Calculated properties

InGa5Te3Se3 [#8], two-dimensional structure, 1 monolayer by vdW-DF-cx (remark: doubtful) → ionization potential 5.28 eV
Ca2Ag intermetallic [#140], neutral vacant calcium site, Ag-rich case, periodic cell with 24 atoms by DFT-HSE06 (remark: doubtful: it includes the strain energy of another functional's geometry) → formation energy 0.96 eV
Pt2Pd2Sn [C2/m], (110) surface, 10.2 Å film by rev-vdW-DF2 (remark: doubtful: it includes the strain energy of another functional's geometry) → surface energy 1.87 J/m²
ordered Mg0.125Cd0.125Zn0.75O [#156], neutral vacant zinc site (site 2 of 2), 32-atom supercell, elemental reference states by DFT-PBEsol → formation energy 5.67 eV
Hf2ZrIrAu2Al3 [#38], (010) face, 5.8 Å thick film by DFT-PBEsol → surface energy 2.13 J/m²
2H-tungsten diselenide [#194], platinum-on-tungsten substitution, 25% Pt doping by OFR2 → calculated gap between filled and empty levels 0.000 eV
K2MoO2S2 [C2/c], (001) surface, 4.1 Å film by HSEsol+SOC → ionization potential 6.29 eV
V5W11 [P4/mmm], neutral W vacancy (site 3 of 4), 32-atom cell by DFT-r2SCAN → density of states within about 0.4 eV of the Fermi level 0.639 states/eV per atom
palladium tin selenide (Pd2SnSe3) [#147], neutral interstitial neon atom, 36 atoms/cell by mBEEF → density of states within about 0.4 eV of the Fermi level 0.461 states/eV per atom
ordered CuIn0.5Al0.5SSe [#5], (100) face, 5.5 Å thick film by DFT-HSE06 → calculated band gap 2.19 eV
SiSTe [#14], two-dimensional structure, 2-layer by r2SCAN+rVV10 → electron affinity 3.49 eV
Rb2K2BeAs2, (11-20) film, about 8 Å thick (on the ordered crystal's own axes), with Zn for the outermost Be by DFT-r2SCAN → ionization potential 2.83 eV
KNaCdSnS4 [#82] by DFT-PBEsol → elastic Debye temperature 194.1 K
NaCoF3 [Pnma], (100) surface, 5.6 Å film by DFT-PBEsol (remark: not the ground state) → net magnetic moment 0.60 μB per atom
strontium gallium tantalum oxide (SrGaTaO5) [#15] by DFT-HSE06 → calculated band gap 5.22 eV
Ga5Al2As5Sb2 [#8], neutral vacant antimony site (next to 3 Al and 1 Ga), 42 atoms/cell by MS-PBEl (remark: doubtful: the moment doesn't fit the electron count, so bands are partly filled on this k-mesh) → net spin moment of the cell 0.743 μB, largest spin moment on one atom 0.051 μB
L10 VRh, (101) face, 6.5 Å thick film by r2SCAN+rVV10 (remark: doubtful: it includes the strain energy of another functional's geometry) → surface energy 2.84 J/m²
RbAu2PSe4 [#23] by DFT-HSE06 → calculated band gap 2.24 eV
strontium manganese nickel arsenide (SrMnNiAs2) [#119] by DFT-PBEsol → lowest optical phonon at the zone centre (negative if imaginary) 95.05 cm⁻¹
Ag3VTe4 [P-43m] by DFT-HSE06 → formation energy -0.26 eV per atom
sodium lithium lead sulfide (NaLiPb2S3) [#8] by PET-MAD-S 1.6 (machine-learned potential) → elastic Debye temperature 198.1 K
V2Pd3Au3 intermetallic [#69] by DFT (LDA) → density of states within about 0.4 eV of the Fermi level 1.138 states/eV per atom, spin polarisation near the Fermi level 86.36 %, largest spin moment on one atom 2.081 μB
Y3Co2 intermetallic [#164] by DFT-r2SCAN → density of states within about 0.2 eV of the Fermi level 0.652 states/eV per atom
V6Ga2CN [#12] by SevenNet-l3i5 (machine-learned potential) → formation energy -0.58 eV per atom